Q: What does GFN1-xTB (tight binding) give for GaAlP2 (space group P-4m2) (+1.5% uniaxial strain along [100])?
A: The energy relative to the unstrained cell is 1.474 meV/atom and the uniaxial stress, positive in tension is 1.448 GPa.

Q: What does PBEsol give for Ti₂La₂O₇ (space group Cmc2₁, #36) (+1% biaxial strain in the (001) plane) (remark: doubtful)?
A: The hole mass (harmonic mean over directions) is 3.796 m_e.